First-principles data

Compound  Symmetry  Functional  Workfunction [eV]
ordered Ta0.5Nb0.5Al3(113) surface  P4/mmm  DFT-r2SCAN  4.2
Ta2WB2(201) surface  P4/mbm  DFT-r2SCAN  4.6